Simulation summary

r2SCAN gives La3PtAu2 (space group Immm) a minimum La–Pt interatomic distance of 2.96 Å and a minimum La–Au interatomic distance of 3.07 Å.
r2SCAN gives Y$_{3}$ZnN (space group Cmcm) a minimum Y–N interatomic distance of 2.43 Å and a minimum Y–Zn interatomic distance of 2.96 Å.
r2SCAN gives NbFe4Pd (space group F-43m) a closest Fe–Fe contact distance of 2.39 Å, a minimum Fe–Pd interatomic distance of 2.83 Å and a minimum Nb–Fe interatomic distance of 2.83 Å.
r2SCAN predicts that Ta$_{5}$Nb$_{5}$Mo$_{2}$ (space group C2/m) has a minimum Ta–Mo interatomic distance of 2.76 Å, a minimum Nb–Mo interatomic distance of 2.78 Å, a closest Nb–Nb contact distance of 2.80 Å and a closest Ta–Ta contact distance of 2.85 Å.
r2SCAN+rVV10 gives PaIBr3 (space group C2/m) a minimum Pa–Br interatomic distance of 2.70 Å and a minimum Pa–I interatomic distance of 3.10 Å.
r2SCAN predicts that Zr$_{2}$Ni$_{2}$Cu (space group Immm) has a closest Ni–Ni contact distance of 2.37 Å, a minimum Ni–Cu interatomic distance of 2.43 Å and a minimum Zr–Ni interatomic distance of 2.62 Å.
r2SCAN+U gives PbCu$_{2}$F$_{6}$ (space group C2/m) a minimum Cu–F interatomic distance of 1.91 Å and a minimum Pb–F interatomic distance of 2.45 Å.
r2SCAN gives Zr4Fe2Ga5 (space group P2/m) a closest Fe–Fe contact distance of 2.30 Å, a minimum Fe–Ga interatomic distance of 2.62 Å, a closest Ga–Ga contact distance of 2.64 Å and a minimum Zr–Fe interatomic distance of 2.68 Å.